DFT results

| formula | space group | case | theory | remark | result |
|---|---|---|---|---|---|
| Zn3Mg4 | P6/mmm | In_{Mg} defect (14-fold site), 1 in 24 | HSE03 | - | density of states within about 0.4 eV of the Fermi energy 0.287 states/eV per atom |
| BiCu3Se4 | I-42m | - | vdW-DF-C09 | - | density of states within about 0.4 eV of the Fermi energy 0.582 states/eV per atom |
| Mg8YAg4 | C2/m | - | PBEsol | - | density of states within about 0.4 eV of the Fermi energy 0.492 states/eV per atom |
| Ni5O8 | R-3m | - | PBEsol | doubtful | density of states within about 0.4 eV of the Fermi energy 0.344 states/eV per atom; highest spin magnetic moment among all atomic sites 1.284 μB |